DFT results

Q: What does HSE06 on r2SCAN geometries give for an O atom (bonded to 2 In and 1 Ga at 1.80 to 2.09 Å) in a-InGaZnO (In:Ga:Zn = 1:3:2) (undefected host, quenched structure no. 4) (remark: such values missed their lab check; a learned potential made the glass)?
A: The quadrupole coupling C_Q of ¹⁷O is 4.61 MHz.

Task: estimate the r2SCAN+rVV10 on r2SCAN geometries result for an extra Li atom in hydrogenated amorphous silicon carbonitride (SiCN:H) with 21% H (Fermi level at mid-gap) (remark: not checked against measurements; the glass is a bond-switching model; no lower charge was tried; the guest binds to a flaw of the glass in some cells; charge or spin leaves the guest in some cells).
Answer: most stable charge state 0.00 e

Q: What does harmonic transition-state theory on rev-vdW-DF2 give for the dissociation of Ni(CH3NC(CH3)NCH2)(Me-amd)* into Ni(Me-amd)* and CH3NC(CH3)NCH2* on Ni/Si-terminated NiSi(111) (Me-amd: N,N'-dimethylacetamidinate) (remark: this method missed its lab check on barriers; the barrier may be far too high, as the path may not begin at the reactant's lowest pose)?
A: The log10 of the forward rate constant in s⁻¹ (200 °C) is 3.0, the log10 of the forward rate constant in s⁻¹ (300 °C) is 4.9, the log10 of the forward rate constant in s⁻¹ (400 °C) is 6.3 and the log10 of the backward rate constant in s⁻¹ (300 °C, per site at unit coverages) is 2.1.

Task: estimate the harmonic transition-state theory on optB88-vdW//rev-vdW-DF2 result for the surface reaction MoO2F2_ads → MoO2F_ads + F_ads on single-crystal Mo(111) (remark: the same calculation in rev-vdW-DF2 missed its lab check on barriers; no saddle, as the path falls straight to the products).
Answer: log10 of the forward rate constant in s⁻¹ (200 °C) 10.3, log10 of the forward rate constant in s⁻¹ (300 °C) 10.8, log10 of the forward rate constant in s⁻¹ (400 °C) 11.1, log10 of the backward rate constant in s⁻¹ (300 °C, per site at unit coverages) 6.8 and log10 of the reaction probability per collision from the gas (300 °C) 0.0

Q: What does optB88-vdW//rev-vdW-DF2 give for CH2C(OH)CHCO on the (0001) surface of ruthenium (remark: the same calculation in rev-vdW-DF2 missed its lab check on binding energies)?
A: The harmonic free energy of adsorption at 10 Pa (200 °C) is -1.84 eV, the harmonic free energy of adsorption at 10 Pa (300 °C) is -1.52 eV and the harmonic free energy of adsorption at 10 Pa (400 °C) is -1.20 eV.

Task: estimate the PBEsol result for magnesium-doped tetragonal HfO2 (space group P42/nmc) with Mg on 6.25% of its cation sites and compensating vacancies on 3.12% of its O sites (Hf30Mg2O62 SQS supercell, one configuration, matched to the polar phase's (111) plane at +2% biaxial strain, own lowest-energy orientation) (remark: not checked against measurements; the tetragonal cell is distorted, and is tetragonal only on average).
Answer: mean optical permittivity 4.98

Q: What does rev-vdW-DF2 on r2SCAN+rVV10 geometries give for the reaction Si-O + HF → Si-F + H-O of one molecule with one Si-O bond in normal-density amorphous SiO2 generated by bond switching (typical-bond average, N = 3) (remark: the same calculation in r2SCAN+rVV10 missed its lab check on reaction energies; the glass is a bond-switching model)?
A: The reaction energy (from the free gas and the empty glass, negative if favourable) is 0.13 eV.

Q: What does LAK + defect scattering theory give for Rh incorporated on the Ni sublattice in nickel monoaluminide (Pm-3m) (remark: not checked against measurements)?
A: The residual resistivity in the dilute limit is 2.50 μΩ cm per at.%.

Q: What does PBE0-D3(BJ)/SMD//B3LYP-D4 give for the reaction of Si(NH2)3(N(CH3)(SiH3)) with HF in water to form SiH3(NHCH3) and SiF(NH2)3 (1 molar in pure water, molecules treated as undissociated, explicit solvent omitted) (remark: checked against only a few measurements; the continuum hydrates HF too weakly)?
A: The Gibbs energy of reaction at 25 °C is -90.9 kJ/mol.

Task: estimate the LDA result for a rutile TiO2 supercell (8 formula units) with 1 Al and 1 Ta substituting for Ti atoms (lowest-energy config. found, fully strained (101) epi film on RuO2, SG P1) (remark: not checked against measurements; for one orientation of the dopants).
Answer: computed band gap 2.01 eV

Task: estimate the PBE0-D3(BJ)/SMD//B3LYP-D4 result for the aqueous reaction HCl + Ge(OH)3(OSiH3) → SiH3(OH) + GeCl(OH)3 (undissociated molecules at 1 mol/L in pure water, no explicit solvent) (remark: checked against only a few measurements).
Answer: Gibbs energy of reaction at 25 °C -31.1 kJ/mol

Task: estimate the transition-state theory on rev-vdW-DF2//r2SCAN+rVV10 result for the reaction [C4H7O]* + Hf(MeCp)2Me(OMe) → Me* + [C4H7O]Hf(MeCp)2(OMe)* (Hf(MeCp)2Me(OMe) = methoxo(methyl)bis(methylcyclopentadienyl)hafnium) at a full inhibitor layer of butanal (bound by butanal → C4H7O* + ½ H2; 4.0 per nm²), less one molecule per cell, on bare W(110) surface (in-plane cell area 1.48 nm², pressure of the gas 10 Pa) (remark: not checked against measurements; from a constrained structure, not a true saddle; with estimated vibrations).
Answer: log10 of the rate constant of the reaction from the adsorbed state in s⁻¹ (250 °C) -0.3

Task: estimate the RPA on r2SCAN's orbitals result for the Li interstitial defect in hydrogenated amorphous silicon nitride with excess Si (SiN:H, 13 at.% H) (q = +1, mean over supercells) (remark: not checked against measurements; the glass is a bond-switching model; from 1 of 2 cells).
Answer: change from r2SCAN in the barrier to migrate 10 Å from its lowest site 0.02 eV

Task: estimate the r2SCAN+rVV10 result for the reaction Al(CH3)3(g) + H* → Al(CH3)2* + CH4(g) (exchange with a surface group; the two bonds swap partners) at a surface Si atom on H-covered 4H-SiC(0001) (0.98 nm² cell).
Answer: Al-Si distance at the transition state (a bond that the reaction forms) 2.96 Å, C-H distance at the transition state (a bond that the reaction forms) 1.57 Å, Al-C distance at the transition state (a bond that the reaction breaks) 2.10 Å, Si-H distance at the transition state (a bond that the reaction breaks) 1.98 Å and lower bound on the transition state's imaginary frequency 1234 cm-1

Q: What does r2SCAN give for crystalline silicon (Fd-3m) with 9.2×10²⁰ cm⁻³ of carbon impurities occupying 1.85% of the lattice sites (regularly spaced neutral dopants, constrained to the pristine r2SCAN cell, no SO coupling) (remark: not checked against measurements)?
A: The computed band gap of the undoped host is 0.779 eV.

Task: estimate the r2SCAN on r2SCAN+rVV10 geometries result for an F atom (in F5W; bonded to W) of the adsorbed product of the step O-H* + WF6 → O-WF5* + HF on hydroxylated α-Al2O3(0001) (15.3 bridging OH/nm²) (areal coverage of 0.73 per square nanometer) (remark: the product may have lower forms; less sure, as electrons probably drifted into a level that the hole pulls down).
Answer: Bader charge of F (with the core hole, counting its charge) 0.05 e and adsorbate's gain of Bader electrons with the core hole (which overstates the charge transfer) 0.32

Task: estimate the harmonic transition-state theory on rev-vdW-DF2 result for Al(N(CH3)2)(acac)* → Al(acac)* + N(CH3)2* on the Al/Rh-terminated RhAl(110) surface (acac: acetylacetonate) (remark: this method missed its lab check on barriers).
Answer: log10 of the forward rate constant in s⁻¹ (200 °C) 2.7, log10 of the forward rate constant in s⁻¹ (300 °C) 4.6, log10 of the forward rate constant in s⁻¹ (400 °C) 6.0 and log10 of the backward rate constant in s⁻¹ (300 °C, per site at unit coverages) 8.7

Task: estimate the PBEsol result for the band of the twist of SiH2 bonded to two Si (mixed with the rock of SiH3 bonded to Si; one mode per cell) at the reacting site after the step Si2H6(g) → Si2H5* + H* (at two bonded surface atoms (bare Si and bare Si)) on Si(110) slab with H atoms on the remaining surface sites (1.3 nm² surface cell) (remark: not checked against measurements; the product may have lower forms; rough, from few k-points).
Answer: infrared intensity (per cell, summed over both in-plane directions) 16 km/mol

Q: What does ωB97M-V//ωB97X-D3(BJ) give for the gas-phase dissociation SnMe2Et⁺ → SnMeEt⁺ + CH3 (remark: not checked against measurements)?
A: The dissociation energy at 0 K is 2.95 eV.

Task: estimate the r2SCAN result for interstitial C at the (211) twin grain boundary in C11b WSi2 (lowest-energy site, one solute atom per 0.85 nm²).
Answer: shortest C-Si distance from the solute 1.82 Å, shortest C-W distance from the solute 2.30 Å, Bader charge of the C solute -2.61 e and Voronoi volume of the C solute 10.3 Å³

Task: estimate the B3LYP-D4/C-PCM with no outer waters result for [La(NO3)(H2O)7]2+ in water (square antiprismatic, singlet, ligand bound by 1 O; ligand, in any protonation state: nitrate).
Answer: highest harmonic wavenumber 3839 cm-1

Q: What does PBEsol give for a 4-atom Rh cluster on bare wurtzite ZnO(10-10) (lowest form found, unreacted with the surface) (remark: the same calculation in r2SCAN+rVV10 missed its lab check; its magnetic state differs between methods)?
A: The binding energy per atom against isolated adatoms (positive if bound) is 1.56 eV, the energy to detach one atom as an isolated adatom is 2.19 eV, the energy per atom relative to the bulk metal is 2.36 eV and the binding energy per atom against free atoms (positive if bound) is 4.31 eV.

Q: What does LAK on r2SCAN geometries give for an O atom (bonded to 2 In and 2 Zn at 2.01 to 2.19 Å) in InGaZnO4 in a low-density amorphous state at 5.24 g/cm³ (undefected host, quenched structure no. 6) (remark: such values missed their lab check; a learned potential made the glass; the sign means little, as η is near 1)?
A: The quadrupole coupling C_Q of ¹⁷O is -1.61 MHz.

Q: What does ωB97M-V/SMD//B3LYP-D4 give for the aqueous cleavage of the Si-O bond of Si(OH)3-OB(OH)3⁻ (a cluster model of borosilicate glass) by water (helped by H3PO4) (associative attack at 1 molar etchant, with 3 more water molecules included explicitly) (remark: this method missed its lab check)?
A: The electronic energy of the reactant complex relative to the separated reactants is -93.1 kJ/mol, the electronic energy of the first transition state relative to the separated reactants (Si-O forms and H transfer) is -30.3 kJ/mol, the electronic energy of the first intermediate relative to the separated reactants (adduct) is -34.4 kJ/mol, the electronic energy of the second transition state relative to the separated reactants (2 H transfers) is -14.7 kJ/mol, the electronic energy of the second intermediate relative to the separated reactants (adduct) is -46.2 kJ/mol and the electronic energy of the third transition state relative to the separated reactants (Si-O breaks) is -42.4 kJ/mol.

Task: estimate the ωB97M-V//ωB97X-D3(BJ) result for the gas-phase dissociative electron attachment e⁻ + Ge(OH) → Ge + OH⁻ (remark: not checked against measurements; an atom's spin-orbit lowering may be too small).
Answer: thermochemical threshold energy at 0 K 2.50 eV

Q: What does r2SCAN+rVV10 give for AP-stacked bilayer HfS2 along the sliding path from AbC AcB to AbC BaC (1 GPa out-of-plane compression, bottom-to-top site notation, anions capitalized) (remark: not checked against measurements)?
A: The energy of a shear domain wall (Frenkel-Kontorova model) is 0.830 eV/nm, the energy of a tensile domain wall (Frenkel-Kontorova model) is 1.294 eV/nm and the width of a tensile domain wall (Frenkel-Kontorova model) is 6.37 nm.

Q: What does r2SCAN give for O bound to the Si vacancy in iridium monosilicide (Pnma) (O uptake from H2O with H2 evolution, at a site bordered by 2 Si and 1 Ir, counting the cost of creating the vacancy by moving one Si to its elemental phase) (remark: not checked against measurements)?
A: The solution energy (without zero-point energy) is 4.88 eV and the solution energy (with zero-point energy) is 4.65 eV.

Q: What does scalar-relativistic CCSD(T) give for the yttrium–barium neutral-atom pair in isolation (ΔE = E_pair − ΣE_atom, lowest electronic state identified) (remark: not checked against measurements)?
A: The interaction energy (2.8 Å apart) is 0.357 eV.

Q: What does transition-state theory with Eckart tunneling on ωB97M-V//ωB97X-D3(BJ) give for the abstraction reaction MoCl5 + H → MoCl4 + HCl in the gas phase (remark: not checked against measurements)?
A: The log10 of the rate constant in cm³ molecule⁻¹ s⁻¹ (100 °C, high-pressure limit) is -11.3, the log10 of the rate constant in cm³ molecule⁻¹ s⁻¹ (200 °C, high-pressure limit) is -11.1, the log10 of the rate constant in cm³ molecule⁻¹ s⁻¹ (300 °C, high-pressure limit) is -10.9 and the log10 of the rate constant in cm³ molecule⁻¹ s⁻¹ (400 °C, high-pressure limit) is -10.8.

Task: estimate the r2SCAN+rVV10 result for HfI4 adsorbed on a full inhibitor layer of ethanol (bound by EtOH + OH* → C2H5O* + H2O; 5.9 per nm²), less one molecule per cell, on non-crystalline HfO2 with 6.7 surface OH groups per square nanometer (surface cell area 1.19 nm²) (remark: not checked against measurements; one patch of a glass that a learned potential made).
Answer: molecular adsorption energy (negative if bound) -0.77 eV

Q: What does LAK on r2SCAN geometries give for an O atom (bonded to 3 In and 1 Ga at 1.85 to 2.57 Å) in amorphous In-Ga mixed oxide with a molar In-to-Ga ratio of 3:1 (undefected host, quenched structure no. 4) (remark: such values missed their lab check; a learned potential made the glass)?
A: The quadrupole coupling C_Q of ¹⁷O is 2.23 MHz.

Task: estimate the LAK on r2SCAN geometries result for an O atom (bonded to 1 In and 2 Ga at 1.83 to 2.05 Å) in amorphous In-Ga mixed oxide with a molar In-to-Ga ratio of 1:1 (undefected host, quenched structure no. 4) (remark: such values missed their lab check; a learned potential made the glass).
Answer: quadrupole coupling C_Q of ¹⁷O 5.50 MHz